Calculated properties

* H-terminated Ge(100)-(2×1), one H per surface dimer atom, reaction Ge-H* + MoO2Cl2 → Ge-MoO2Cl* + HCl, simulation cell cross-section 1.28 nm²: r2SCAN+rVV10 length of the new Mo-Ge bond in the product 2.57 Å
* Si0.5Ge0.5(100)-(2×1):H (1 H per dimer atom), reaction MoOCl4 → MoOCl3* + Cl* (opening one of the surface's Si-Ge bonds), simulation cell cross-section 1.22 nm²: r2SCAN+rVV10 (remark: one random arrangement of the alloy; other bonds change too) length of the new Mo-Ge bond in the product 2.58 Å, length of the new Cl-Si bond in the product 2.07 Å